pristine MgO (100) facet, Si atom (in C3H9Si; bonded to 3 C, and to O of the surface) of the adsorbed product of the step SiMe3(NMe2) → SiMe3* + NMe2*, coverage = 0.71/nm2 | HSE06 ΔSCF on r²SCAN+rVV10 geometries (remark: its lab check passed, but had no case like this; the product may have lower forms) | BE(Si 2p3/2) relative to E_vac of the surface prior to adsorption (single-line experimental calibration): 105.31 eV
B₄C [Cm], N-on-C substitution, site 2a, first coordination shell 4 × B, average site–B distance 1.56 Å | r2SCAN meta-GGA | minimum N–B interatomic distance in charge state -1: 1.41 angstrom | N off-site displacement, q = -1: 0.63 angstrom
gaseous CH2SiH3, name: silylmethyl radical | ωB97M-V without VV10//ωB97X-D3(BJ) (remark: not checked against measurements) | isotropic static electronic polarizability: 6.27 Å³
gas-phase reaction Hf(CH3O)(MeCp)2(CH3) + Si(NH2)4 → Hf(NHSi(NH2)3)(CH3O)(MeCp)2 + CH4, second reactant: a molecular model of an amino group; surface modeled: silicon nitride | ωB97X-D3(BJ) | entropy of reaction at 298 K and 1 bar: -37.9 J/(mol K) | change in zero-point energy on reaction: -1.8 kJ mol⁻¹
Ir [Fm-3m], coherent twin boundary on (111), under 2% tensile biaxial strain in the plane | r2SCAN meta-GGA (remark: not checked against measurements) | planar fault energy: 176 mJ/m²
Pbcn ZrO₂ (001) slab in vacuum (6 cation layers), indexing cell 5.0 Å × 5.6 Å × 5.2 Å, H₂O uptake of 2 per 28 Å² per side | LDA on r²SCAN+rVV10 geometries (remark: the same calculation in r2SCAN+rVV10 missed its lab check; the Pbcn crystal isn't quite a minimum; it may have no barrier to the lower form; rough, as the bare film leaves this phase; only metastable) | ΔE_ads per H₂O vs. the bare slab (exothermic if negative): -1.841 eV
non-crystalline In–Ga–Zn oxide with [In]:[Ga]:[Zn] = 1:3:2, O atom (bonded to 1 Ga and 2 Zn; 3.36 Å from the defect) at interstitial H (charge -1; as a hydroxyl; nearest metals Zn at 2.4 Å, Zn at 2.5 Å, Ga at 2.5 Å, Zn at 2.8 Å and In at 3.1 Å) | r2SCAN meta-GGA (remark: not checked against measurements; a learned potential made the glass; metals trap two of the electrons, and in HSE06 such forms are almost never as stable as charge +1; includes a lasting rearrangement of the glass; without the cell's charged background, about 0.2 eV higher per unit of positive charge; with the core hole its sign may differ) | O 1s BE shift (initial state only) vs. mean O BE of the defect-free film: -0.20 eV | initial-state O 1s core-level binding energy shift relative to the same atom in the defect-free structure: -0.07 eV
amorphous HfO₂ with a surface OH density of 6.7 nm⁻², O atom (in CO2; bonded to C, and to Hf of the surface) of reacted CO2 (turned into CHO3 (with OH from the slab, on Hf)), coverage = 0.84/nm2 | r²SCAN+rVV10 (remark: one small patch, and a learned potential made the glass; other products may be lower) | oxygen–carbon bond length: 1.30 angstrom | O(adsorbate)-Hf(surface) bond distance: 2.03 angstrom | z − z(top heavy atom of the adsorbate-free surface): -1.2 angstrom
a-InGaO (In:Ga = 3:1), O atom (bonded to 4 In at 2.14 to 2.35 Å), pristine structure from quench run 1 | HSE06 on r²SCAN geometries (remark: such values missed their lab check; a learned potential made the glass) | ¹⁷O QCC (C_Q): -2.11 MHz
Si–O bond cleavage in the silicon oxynitride cluster model SiF₃-OSi(NH₂)₃ by HF in aqueous solution, 1 M etchant, 3 more waters treated explicitly, associative channel | LC-ωPBE-D3(BJ)/SMD//B3LYP-D4 (remark: this method missed its lab check) | G(reactant complex) − G(separated reactants) at 25 °C: 7.4 kJ mol⁻¹ | ΔG for forming the first intermediate, an adduct, from the separate reactants at 25 °C: -16.9 kJ mol⁻¹ | Gibbs free energy of TS2 (2 H transfers) relative to the separated reactants at 25 °C: -11.5 kJ mol⁻¹ | relative free energy at 25 °C of the adduct formed as the second intermediate, with the sum of the isolated reactants set to zero: -31.7 kJ mol⁻¹ | Gibbs free energy of TS3 (Si–F bond formation with H transfer) relative to the separated reactants at 25 °C: 6.4 kJ mol⁻¹ | Gibbs free energy of the third intermediate (adduct) relative to the separated reactants at 25 °C: -28.0 kJ mol⁻¹
Cu [Fm-3m], (132) facet, stepped surface with (111) terraces, unreconstructed | DFT (PBEsol) (remark: not checked against measurements) | work function: 4.52 eV [experimental value: Cu (fcc, Fm-3m): work function = 4.4 eV (polycrystal)]
missing oxygen atom in amorphous In-Zn oxide with an In-to-Zn atomic ratio of 5:1, mean over sites, EF = E_CBM, vs. ½O₂ | r2SCAN meta-GGA (remark: a learned potential made the glass; not checked against measurements) | E_f (q = +2): 1.96 eV
cubic TiSrO₃, Ni-on-Sr substitution | DD-RSH-CAM (remark: a charge may not be stable; this method missed its lab check) | lower end of the stable charge-state range: -2 e
the reaction CH2C* → CHC* + H* on Si-terminated TaSi2(10-12) | r²SCAN+rVV10//rev-vdW-DF2 (remark: not checked against measurements) | ΔE_rxn (species adsorbed separately): -0.11 eV
a-InGaO (In:Ga = 1:1), In atom (neighbours O at 2.10, 2.15, 2.16, 2.17 and 2.23 Å; nearest metal In at 3.23 Å; 5.01 Å from the defect) at interstitial H (charge 0; as a hydroxyl; nearest metals Ga at 2.4 Å, Ga at 2.6 Å, In at 2.7 Å, In at 2.8 Å and Ga at 2.8 Å) | r2SCAN meta-GGA (remark: a learned potential made the glass; this form is never the stable one in HSE06) | s-orbital spin population in the atom's PAW sphere: 0.002 electrons | p-electron spin moment of the atom within its PAW sphere: -0.001 electrons | d-projected spin population within the atomic PAW sphere: 0.001 electrons
the gas-phase dissociative ionization e⁻ + GaH3(thf) → GaH3⁺ (as loosely held pieces) + THF + 2 e⁻, thf: tetrahydrofuran | r²SCAN-D4//ωB97X-D3(BJ) (remark: not checked against measurements) | Eth (thermochemical, 0 K): 10.90 eV
aqueous conversion of [In(HO2)3(H2O)3] (octahedral, singlet, ligand bound by 3 O, protonated at O ×3) to [In(HO2)3(H2O)2] (trigonal bipyramidal, singlet, ligand bound by 3 O, protonated at O ×3), balanced by liquid water; ligand, in any protonation state: peroxide | LC-ωPBE-D3(BJ)/SMD//B3LYP-D4 with no outer waters (remark: not checked against measurements) | standard Gibbs energy change (ΔG°, 25 °C): 0.8 kJ mol⁻¹
surface reaction NH₃(ads) + O(ads) → NH₂(ads) + OH(ads) on Ni-terminated δ-Ni₂Si(100) in the b < a < c setting | harmonic transition-state theory on rev-vdW-DF2 (remark: this method missed its lab check on barriers) | log₁₀(k1/s⁻¹), forward step, per site with θ = 1 for each adsorbed reactant, T = 200 °C: 5.7 | log₁₀(k1/s⁻¹), forward step, per site with θ = 1 for each adsorbed reactant, T = 300 °C: 6.7 | log₁₀(k1/s⁻¹), forward step, per site with θ = 1 for each adsorbed reactant, T = 400 °C: 7.4 | lg(k_rev/s⁻¹) at 300 °C, site-normalised, unit coverages: 8.0
dissociation of adsorbed SiFI into SiF* and I* on Si-terminated t-MoSi₂(112) (tetragonal) | harmonic transition-state theory on optB88-vdW//rev-vdW-DF2 (remark: the same calculation in rev-vdW-DF2 missed its lab check on barriers; the surface itself rearranges) | lg(k_rev/s⁻¹) at 300 °C, site-normalised, unit coverages: 10.1
O at the Σ7(321)[-111] symmetric tilt GB in bcc W, interstitial occupancy, solute areal density of 2.66×10¹⁴ cm⁻² | PBEsol + Landauer transport (remark: the same calculation in r2SCAN missed its lab check on pure metals' clean boundaries; may not be converged) | impurity-induced excess boundary resistance (resistance × area): 0.37 fΩ m² | Sharvin-corrected specific resistance: 1.47 fΩ m² | mean electron reflectance: 57.3 % | Landauer conductance divided by cross-sectional area: 0.3900 ×10¹⁵ S/m²
an isolated pair of neutral Ti and V atoms, lowest electronic state found, classical scattering by the repulsive part of the potential, by centre-of-mass energy | scalar-relativistic CCSD(T) (remark: not checked against measurements; less sure, as one determinant describes the pair poorly) | σMT(E = 100 eV): 2.95 Å² | σMT(E = 300 eV): 1.81 Å² | σMT(E = 1000 eV): 0.976 Å² | σMT(E = 3000 eV): 0.469 Å²
gaseous AcOtBu, name: tert-butyl acetate | ωB97X-D3(BJ) | energy of zero-point vibrations: 4.755 eV
Si(100)-(2×1), with one H on each dimer atom, etch step (*Si)SiF3 + HCl(g) → *SiH + SiClF3(g) (HCl breaking the last Si-Si back bond; once the site has reacted with 2 HF), 1.18 nm² cell | r²SCAN+rVV10 (remark: other bonds change too) | zero-point energy correction to the activation barrier, relative to the adsorbed state: -0.07 eV | ZPE correction to the transition-state energy (vs. separated reactants): -0.04 eV
4H-SiC, Hg-on-Si substitution, h configuration on the Si sublattice, M(q = -1) = 1 μ_B, M(q = -2) = 0 μ_B | r2SCAN meta-GGA (remark: such values missed their lab check) | reorganization energy in charge state -1, from the optimized geometry of charge state -2: 0.23 eV | Huang-Rhys parameter for charge state -1, from the relaxed geometry of charge state -2: 4.0 | effective phonon energy ħΩ in charge state -1, along the -1/-2 configuration coordinate: 43 meV | reorganization energy in charge state -2, from the optimized geometry of charge state -1: 0.26 eV | Huang-Rhys parameter for charge state -2, from the relaxed geometry of charge state -1: 4.5 | effective phonon energy ħΩ in charge state -2, along the -1/-2 configuration coordinate: 47 meV
reaction Hf(N(CH3)2)4(NH)* → Hf(N(CH3)2)4* + NH* on Hf/N-terminated HfN(100) | RPBE//rev-vdW-DF2 (remark: this method puts whole depositions too far uphill; the program warned about an electronic state) | ΔE_rxn (species adsorbed separately): 1.50 eV
intermetallic Ni₅Al₃ [Cmmm], Al self-interstitial, with lattice parameters ordered a < b | DFT (PBEsol) (remark: the same calculation in r2SCAN missed its lab check on diffusion in compounds; its lowest form is Al on Ni's site plus Ni interstitial; a lower path may exist) | b-direction migration barrier Em (reference: lowest metastable intermediate on the path): 0.47 eV | transition-state energy for migration along the b axis, referenced to the unreconstructed defect: 1.08 eV | migration energy along the c axis: 1.52 eV | activation energy for diffusion along c (formation + migration), stoichiometric crystal at 300 °C: 5.46 eV | migration barrier along the c axis relative to the lowest metastable state on the path: 0.47 eV | saddle-point energy relative to the unreconstructed defect, along c: 1.08 eV
reactant complex of the gas-phase protolysis Cu(iPr-amd) + HCl → CuCl + HiPr-amd, singlet; HiPr-amd: N,N'-diisopropylacetamidine, iPr-amd: N,N'-diisopropylacetamidinate | PBE0-D3(BJ)//ωB97X-D3(BJ) (remark: not checked against measurements) | enthalpy change from the free reactants at 298 K: -61.7 kJ mol⁻¹
WCl₄(C₂H₄)⁻ + O dissociation channel of electron attachment to an isolated WOCl₄(C₂H₄) molecule | B2GP-PLYP-D3(BJ)//ωB97X-D3(BJ) (remark: not checked against measurements) | Eth (thermochemical, 0 K): 2.83 eV
bcc Mo, migration of the Al_Mo–V_Mo pair, path: the lowest for long-range travel | RPBE (remark: a rival form or path lies close; the same calculation in PBEsol missed its lab check) | migration volume ΔVm = ∂Em/∂P: -0.1 Å³ | dE_m/dε for in-plane biaxial strain, (110) plane (ε > 0 in tension, min. over orientations): -47 meV/% | dE_m/dε for in-plane biaxial strain, (110) plane (ε > 0 in tension, max. over orientations): 46 meV/% | lower limit over orientations of the slope of hopping barrier versus tensile strain, uniaxial loading along [100]: -19 meV/% | (∂Em/∂ε)_max over orientations, uniaxial stress along [100], tension positive: 11 meV/%
Y-doped layered hexagonal AlN (16.7% of cation sites, layers held flat), epitaxial constraint: wurtzite-phase (0001), biaxial strain -2%, single quasirandom configuration, Al₄₀Y₈N₄₈ | r²SCAN+rVV10 | V/N_cation: 21.23 Å³ | c/a lattice parameter ratio: 1.555 | σin-plane, mean (+ tensile, − compressive): -32.7 GPa
the reaction CCCCC* → CCCC* + C* on Rh(211) | RPBE//rev-vdW-DF2 (remark: not checked against measurements) | ΔE_rxn (species adsorbed separately): -0.94 eV
Al on N's site in a stack of amorphous HfO2 between TiN(001) electrodes, 2.6 Å from the electrode's outer plane at interface 1, at a site bonded to 5 Ti, 8.6×10¹³ per cm² | LAK (remark: one site in one model; the defect moves or rebonds away from this site; includes a wider rearrangement of the stack; not checked against measurements) | formation energy at the electrode's Fermi level (against fcc Al and N2 molecules): 4.15 eV